Calculations on Si3H8* → SiH3SiH2* + SiH3* on the Si/Ti-terminated C54-TiSi2(131) surface, indexed with a < b < c with r2SCAN+rVV10//rev-vdW-DF2 (remark: the same calculation in rev-vdW-DF2 missed its lab check; it probably has a faster way to split; only an estimate, as no saddle converged) yield an E_a from the adsorbed reactant of 0.26 eV and an apparent activation energy relative to the gas-phase reactant of -2.18 eV. Calculations on the Be_B-V_B associate in c-BAs (in its lowest form at each charge) with DFT (r2SCAN) (remark: the spin is unsure; not checked against measurements) yield a V_rel (q = -1, E_F = VBM) of 2.8 Å^3, a ΔV_rel (q = -1, E_F = E_C) of 4.0 Å^3, a minimum dE_f/dε over defect orientations for biaxial tensile strain in the (001) plane, q = -1, E_F at the VBM of -121 meV/%, a maximum dE_f/dε over defect orientations for biaxial tensile strain in the (001) plane, q = -1, E_F at the VBM of 127 meV/%, a lowest slope of formation energy vs. tensile strain among defect orientations, uniaxial stress along [110], charge -1, Fermi level at the valence band maximum of -63 meV/% and a max. dE_f/dε over orientations (uniaxial stress ∥ [110], tensile ε > 0, q = -1, E_F = E_VBM) of 136 meV/%. With r2SCAN+rVV10, we obtain for the etch step (*O)SiF3 + FNO(g) → *ONO + SiF4(g) (FNO breaking the last Si-O back bond; once the site has reacted with 2 HF) on a-SiO2 surface at a coverage of 4.1 F nm⁻² (at the Si that starts bonded to F at 1.56, F at 1.57, F at 1.57 and O at 1.60 Å, whose 1.60 Å bond breaks, 1.45 nm² cell) (remark: this method missed its lab check on barriers; a better way to the gas may need less; a lower path may exist; one patch of a glass that a learned potential made; one site of one small amorphous model; the surface is metastable, as it has a lower form) an effective barrier (largest energy rise from an earlier to a later state along the pathway, including desorption) of 0.61 eV. Calculations on an In atom (with a share of the trapped electrons; neighbours O at 2.07, 2.16, 2.23 and 2.24 Å; nearest metal In at 2.91 Å; 1.88 Å from the defect) at an O vacancy with one H 2.5 Å away (charge -1; as H on metal; the missing O was bonded to 4 In; the metals nearest to the vacant site are In at 1.6 Å, In at 1.9 Å, In at 2.4 Å, In at 2.6 Å and Zn at 3.6 Å) in amorphous In-Zn oxide (In:Zn = 2:1) with LAK on r2SCAN geometries (remark: such values missed their lab check, which had only other elements; a learned potential made the glass; it may ionize in a larger cell; metals trap two of the electrons, and in HSE06 such forms are almost never as stable as charge +1) yield a ¹¹⁵In quadrupole coupling C_Q (eQV_zz/h) of 180 MHz and a quadrupolar asymmetry parameter η_Q of 0.73. Calculations on the CoSi2 film grown by thermal ALD from sequential CoCl2 and SiH4 exposures, in that order, on Co/Si-terminated CoSi2(110) (doses: 10 Pa for 2 s then 100 Pa for 10 s, with 5 s purges) with a mean-field microkinetic model on optB88-vdW//rev-vdW-DF2 (worse than guessing on published processes) (remark: this model missed its lab check; growth may be false or begin too cold, as the functionals may put it too far downhill; growth from the precursor alone may be false; self-limited growth; the amount may depend on the film's assumed reach) yield a net Co atom uptake per ALD cycle at 100 °C of 24 atoms/nm² and a net Si atom uptake per ALD cycle at 100 °C of 48 atoms/nm². With r2SCAN+rVV10, we obtain for a short-circuited Ru(0001)/ZrO2(111)/Ru(0001) capacitor with a polar Pca2_1 film (6 cation planes thick, hcp Ru strained to fit the film, abrupt single-domain model, polarization counted from cubic fluorite, with 1/2 O removed and 1/2 F added for each outermost cation at its top interface, at the top electrode) (remark: this method missed its lab check; includes any change in the interface's bonding) a ΔΦ_B for electrons (P away from electrode − P toward electrode) of -0.32 eV and an effective screening length λ_eff of -0.039 Å. Calculations on the S_O-Sr_Hf associate in monoclinic HfO2 in No. 14 (charge -2, on the O site with 3 Hf at 2.04 to 2.14 Å, atom: S with 4 Hf at 2.39 to 3.17 Å, 7 O at 2.64 to 2.98 Å and 1 Sr at 2.77 Å, part of the defect) with DFT (r2SCAN) yield a ground-state Bader charge of S of -1.16 e. With DD-PBE0 on HSE06 geometries, we obtain for the N_O-Zn_Al associate in α-Al2O3 in No. 167 (charge -1, spin 1/2, about C1 symmetry, nucleus: Al with 1 N at 1.86 Å and 5 O at 1.86 to 2.01 Å, 1.86 Å from the atom with the most spin) a ²⁷Al C_Q of -9.22 MHz and a spin-up minus spin-down electron count in the atom's Voronoi cell of 0.000 electrons.